Simulation summary

Q: What does r²SCAN give for chalcopyrite As2CdSi?
A: The binding energy of a hydrogen-like donor is 5.6 meV, the orbital radius of a hydrogen-like donor is 92.3 Å and the static permittivity that screens a point charge is 13.9.